Computed values

HISS run on orthorhombic CsBF4 (space group Pnma) finished: theoretical band gap = 10.95 eV
r2SCAN+rVV10 run on tetragonal MnPd12Au3 (space group P4/mmm), neutral missing Pd atom (site 2 of 5), 32-atom supercell, elemental reference states (remark: doubtful: it includes the strain energy of another functional's geometry) finished: formation energy = 1.27 eV
DFT-LDA run on orthorhombic LaMn2B2 (space group Fmmm) finished: density of states within about 0.4 eV of the Fermi level = 0.936 states/eV per atom, spin polarisation near the Fermi level = -1.40 %, largest spin moment on one atom = 1.218 μB
PET-OMAD-S (machine-learned potential) run on hexagonal ScCuAgAl3 (space group P63/mmc) finished: elastic Debye temperature = 449.4 K
PET-OMat-S (machine-learned potential) run on VWMoGe6 (space group Fmm2), (100) surface, 4.6 Å film finished: surface energy = 1.29 J/m²
r2SCAN+SOC run on tetragonal Sc5In2Al (space group I4/mmm), neutral interstitial Sc, 32-site supercell finished: density of states within about 0.4 eV of the Fermi level = 1.024 states/eV per atom
DFT (r2SCAN) run on In2CuMnS4 (space group I-42m), Tl substituting for In, 1 in 8 finished: largest spin moment on one atom = 4.265 μB
DFT (PBEsol) run on TaV2N (space group C2/m) finished: lattice constant a = 7.925 Å, lattice constant b = 4.362 Å, lattice constant c = 2.821 Å, density = 10.18 g/cm³, mean distance to the nearest neighbour = 1.998 Å, β of the conventional cell = 96.60 °
BEEF-vdW run on orthorhombic Nb4V3C2N5 (space group Imm2) finished: density of states within about 0.4 eV of the Fermi level = 0.567 states/eV per atom, spin polarisation near the Fermi level = 9.40 %, largest spin moment on one atom = 1.170 μB
DFT (r2SCAN) run on hexagonal HfAuAl(11-20) slab (space group P-6m2), 8.8 Å thick finished: mean distance to the nearest neighbour = 2.689 Å, distance between the film's outermost nuclei = 7.056 Å, shortest distance between two atoms = 2.503 Å
GAM run on orthorhombic K3Na2I5(010) slab (space group Immm), 13.7 Å thick finished: ionization energy = 5.60 eV
DFT (r2SCAN) run on monoclinic Co4P4Te3Se (space group Pc) finished: formation energy = -0.33 eV per atom